First-principles data

Compound & Space group & System & Theory & Remark & Result & experiment \\
\hline
ordered OsGe0.25Si0.75 & R3 & (11-20) plane strained biaxially by -3% & DFT-LDA & doubtful: the gap is so narrow that the bands may be inverted & hole mass (harmonic mean over directions) 1.155 m_e & - \\
cadmium metastannate (CdSnO3) & C2/m & (010) plane strained biaxially by -1% & DFT-LDA & doubtful & hole mass (harmonic mean over directions) 1.438 m_e & - \\
La3Si2N3O4 & Immm & (001) plane strained biaxially by +0.75% & revTPSS & - & hole mass (harmonic mean over directions) 0.925 m_e & - \\
GeSi2O6 & C2 & - & DFT-LDA & doubtful & hole mass (harmonic mean over directions) 3.422 m_e & - \\
Mg2STe & P4/mmm & at 4 GPa & GLLB-SC & doubtful & hole mass (harmonic mean over directions) 0.416 m_e & - \\
Cu2MnGeS4 & Pmn21 & +1.5% shear strain between [001] and [100] & GGA-PBE & doubtful: the gap is so narrow that the bands may be inverted & hole mass (harmonic mean over directions) 0.325 m_e & - \\
InAl2PAs2 & Imm2 & - & GGA-PBE & - & hole mass (harmonic mean over directions) 0.193 m_e & - \\
YSc4In3N8 & Pm & - & GGA-PBEsol & - & hole mass (harmonic mean over directions) 0.588 m_e & - \\
Zr3SiO8 & C2/m & - & GGA-PBE & - & hole mass (harmonic mean over directions) 2.595 m_e & - \\
PbCaHfSnO6 & F-43m & - & GGA-PBEsol & doubtful & hole mass (harmonic mean over directions) 1.387 m_e & - \\
tin(IV) nitride (Sn3N4) & P31c & - & PBE+D3 & doubtful & hole mass (harmonic mean over directions) 1.511 m_e & - \\
ordered Hg0.5Zn0.5S & Cm & under biaxial strain of +1.6% in the (001) plane, other dimensions fixed & GGA-PBE & - & hole mass (harmonic mean over directions) 0.155 m_e; energy relative to the unstrained cell 4.448 meV/atom; mean in-plane stress, positive in tension 1.956 GPa & - \\
In2GaAl3P2N4 & P1 & +3.6% biaxial strain in the (001) plane & GGA-PBE & - & hole mass (harmonic mean over directions) 0.320 m_e; energy relative to the unstrained cell 27.09 meV/atom; mean in-plane stress, positive in tension 7.799 GPa & - \\
Ca2AuN & Fm-3m & - & AM05 & doubtful: the gap is so narrow that the bands may be inverted & hole mass (harmonic mean over directions) 0.235 m_e & - \\
dirubidium molybdate (Rb2MoO4) & C2/m & - & GGA-PBE & - & hole mass (harmonic mean over directions) 4.152 m_e & - \\
CdZnGeO4 & Imma & - & GGA-PBEsol & doubtful & hole mass (harmonic mean over directions) 1.449 m_e & - \\
Cs4Pb3GeBr12 & Im-3m & - & r²SCAN & - & hole mass (harmonic mean over directions) 0.151 m_e & - \\
stannous oxide (SnO) & Pmn2_1 & uniaxial strain ε = -2% along [001] & revPBE+D3(BJ) & doubtful: it relaxed to a cell whose proportions differ from the given one's by over 8% & hole mass (harmonic mean over directions) 0.995 m_e; energy relative to the unstrained cell 0.560 meV/atom; uniaxial stress, positive in tension -0.750 GPa & - \\
Sr2HfSnO6 & P4/mmm & - & GGA-PBEsol & doubtful & hole mass (harmonic mean over directions) 1.287 m_e & - \\
Ge2SbScTe5 & P3m1 & on the lattice of Ge2SbAlTe5 & rVV10 & - & hole mass (harmonic mean over directions) 0.120 m_e & - \\
anatase TiO2 & I41/amd & +1.6% biaxial strain in the (100) plane, other dimensions held & LDA+U & - & hole mass (harmonic mean over directions) 1.486 m_e & unstrained TiO2 (anatase, I41/amd): hole mass = 0.8 m_e (298 K) \\
MgSn5O6 & P4mm & -0.8% biaxial strain in the (001) plane & r²SCAN+D3(BJ) & - & hole mass (harmonic mean over directions) 1.175 m_e; energy relative to the unstrained cell 1.526 meV/atom; mean in-plane stress, positive in tension -1.597 GPa & - \\
BiScAl2O6 & P21/c & - & GGA-PBEsol & doubtful & hole mass (harmonic mean over directions) 1.059 m_e & - \\
Sc2Hf2O5Se2 & I4/mmm & P = 4 GPa & r²SCAN & - & hole mass (harmonic mean over directions) 0.522 m_e & - \\